Computed values

When ordered ZnSe0.2Te0.8 (space group Cm, #8) is calculated with Stillinger-Weber (force field), the average volume per atom is 27.2 A^3/atom.
We ran PBEsol on Cs4TaV3N8 (space group P-4m2, #115) (on the lattice of Cs4TaNb3N8) (remark: doubtful) and found that its directionally averaged hole effective mass (harmonic mean) is 0.311 m_0.